First-principles data

When rutile-structured TiO2 with Sc-for-Ti and Cl-for-O substitutions (1 and 1, respectively, per 16-f.u. supercell) (lowest arrangement found, stress-free, space group Cm) is calculated with r2SCAN+rVV10 (remark: not checked against measurements; the rutile cell can't hold a distortion that may lower it), the relative contribution of O orbitals to the VB edge is 0.94, the normalized projection of the CBM onto Ti atoms is 0.95 and the normalized projection of the CBM onto O atoms is 0.05.